Calculated properties

An O atom (bonded to 2 In, 1 Ga and 1 Zn; 3.17 Å from the defect) at an O vacancy (charge +2; the missing O was bonded to 1 In, 2 Ga and 1 Zn; nearest metals In at 2.2 Å, Zn at 2.4 Å, Ga at 2.5 Å, Ga at 2.8 Å and In at 3.1 Å) in a-InGaZnO₄ (cooling rate 3 K/ps) was studied in DFT-r2SCAN (remark: not checked against measurements; a learned potential made the glass; without the cell's charged background, about 0.2 eV higher per unit of positive charge; with the core hole its sign may differ), where its ΔEB(O 1s, initial state) with respect to the pristine-film O average equals 0.12 eV and its ΔEB(O 1s, initial state) with respect to the same site in the defect-free cell equals 0.29 eV. Within DFT-r2SCAN, an O atom (bonded to 1 In and 4 Zn; to 1 In and 3 Zn without the defect; 3.52 Å from the defect) at an O vacancy (charge +2; the missing O was bonded to 2 In, 1 Ga and 1 Zn; nearest metals In at 1.9 Å, Zn at 2.0 Å, Ga at 2.4 Å, In at 2.6 Å and Zn at 3.2 Å) in non-crystalline In–Ga–Zn oxide with [In]:[Ga]:[Zn] = 1:1:4 (remark: not checked against measurements; a learned potential made the glass; without the cell's charged background, about 0.2 eV higher per unit of positive charge; with the core hole its sign may differ) is found to have a ΔEB(O 1s, initial state) with respect to the pristine-film O average of -0.06 eV and a ΔEB(O 1s, initial state) with respect to the same site in the defect-free cell of -0.28 eV. Within DFT-r2SCAN, an O atom (bonded to 3 In and 1 Zn; 2.22 Å from the defect) at an O vacancy (charge +2; the missing O was bonded to 3 In; nearest metals In at 2.3 Å, In at 2.5 Å, In at 3.0 Å, In at 3.2 Å and In at 3.5 Å) in non-crystalline In–Ga–Zn oxide with [In]:[Ga]:[Zn] = 10:1:1 (remark: not checked against measurements; a learned potential made the glass; without the cell's charged background, about 0.2 eV higher per unit of positive charge; with the core hole its sign may differ) is found to have a ΔEB(O 1s, initial state) with respect to the pristine-film O average of 0.43 eV and a ΔEB(O 1s, initial state) with respect to the same site in the defect-free cell of 0.38 eV. An O atom (bonded to 1 In and 3 Zn; to 2 In and 2 Zn without the defect; 3.39 Å from the defect) at interstitial H (charge -1; as a hydroxyl; nearest metals Zn at 2.4 Å, Zn at 2.5 Å, In at 2.5 Å, In at 2.9 Å and In at 3.3 Å) in non-crystalline In–Ga–Zn oxide with [In]:[Ga]:[Zn] = 5:1:3 was studied in DFT-r2SCAN (remark: not checked against measurements; a learned potential made the glass; it may ionize in a larger cell; metals trap two of the electrons, and in HSE06 such forms are almost never as stable as charge +1; includes a lasting rearrangement of the glass; without the cell's charged background, about 0.2 eV higher per unit of positive charge; with the core hole its sign may differ), where its ΔEB(O 1s, initial state) with respect to the pristine-film O average equals 0.02 eV and its ΔEB(O 1s, initial state) with respect to the same site in the defect-free cell equals -0.04 eV.